Crystal; Symmetry; Theory; Result
(110)-oriented Ba2ZnTeO6 surface; Fm-3m; DD-RSH-CAM, with the vacuum from r²SCAN+rVV10; "ionisation energy by DD-RSH-CAM 8.23 eV; electron affinity by DD-RSH-CAM 4.16 eV"
KCuO2; Cmcm; HSE; calculated least direct gap 3.36 eV
rock-salt YbSe; Fm-3m; r²SCAN+rVV10; magnetic moment 0.00 μB/atom
InGaO2Cl2; P2/c; r²SCAN+rVV10; magnetic moment 0.00 μB/atom